Computed values

strontium iridium tin antimonide (SrIr2SnSb) (space group #129); DFT-HSE06; N(E) within ~0.2 eV of EF: 0.437 states/eV per atom
potassium scandium selenide (KScSe2) (space group #166), (11-20) facet, 9.9 Å film; TASK; E_vac − E_VBM: 4.4 eV
BaPtBi intermetallic (space group #194), (11-20) facet, 7.0 Å film; DFT-PBEsol; vacuum work function: 3.5 eV
platinum bismuth selenide (PtBi2Se) (space group #166), (11-20) facet, 7.9 Å film; HISS; calculated Eg: 0.0 eV
scandium zirconium nitride (ScZr2N3) (space group #164), (10-10) facet, 5.5 Å film; DFT-r2SCAN; N(E) within ~0.2 eV of EF: 0.496 states/eV per atom
AsP, neutral phosphorus vacancy in a sheet, 32-atom cell; DFT-PBEsol (remark: doubtful: a missing or small moment may come from starting with too little spin, or none); calculated maximum bandgap in the neighbourhood of the Fermi energy: 0.647 eV; calculated E_LUMO − E_HOMO: 0.000 eV
strontium palladium silicide (SrPdSi3) (space group #107), (100) facet, 6.4 Å film; optPBE-vdW (remark: doubtful); N(E) within ~0.2 eV of EF: 0.445 states/eV per atom
AlBGa2N4 (space group #111), neutral nitrogen vacancy, 32-atom cell; r²SCAN+D4; cell spin magnetic moment: 1 μB; largest local magnetic moment (spin contribution): 0.169 μB
NpSi2 (space group C2/c), neutral Si interstitial, 24-atom cell; rVV10; N(E) within ~0.4 eV of EF: 1.429 states/eV per atom; near-EF spin polarization: 1.63 %; cell spin magnetic moment: 0.567 μB; largest local magnetic moment (spin contribution): 3.322 μB
Ta4Mo (space group I4/m), (100) surface, 18.2 Å film; LDA (VWN); N(E) within ~0.2 eV of EF: 1.024 states/eV per atom
Ta3WRu2 (space group Imma), (001) surface, 20.1 Å film; r²SCAN+D3(BJ)-ATM; N(E) within ~0.2 eV of EF: 0.591 states/eV per atom
strontium hafnium titanium oxide (Sr4HfTi3O11) (space group #6); SevenNet-0 (machine-learned potential); atomic volume: 13 Å³/atom
Cl2Cs2F2Pb (space group #139); N12-SX; effective mass of electrons: 0.58 m0
zirconium titanium niobium nitride (Zr4TiNbN6) (space group #156), neutral zirconium antisite on the niobium site, 48-atom cell; mBEEF; N(E) within ~0.4 eV of EF: 0.351 states/eV per atom
Bi2Po2S (space group #166), 2D form, 2 layers; DFT (LDA); electron affinity: 4.6 eV
CsLiCuAgBr4 (space group C2); DFT (LDA) (remark: doubtful: it includes the strain energy of another functional's geometry); formation enthalpy: -1.1 eV per atom